Simulation summary

PBE predicts that AlAs₃GaIn₄P₃ (Cm) has an alloy formation enthalpy from the P1 parent compounds In₄Ga₂P₃As₃ and In₄Al₂P₃As₃ of -2.097 meV atom⁻¹.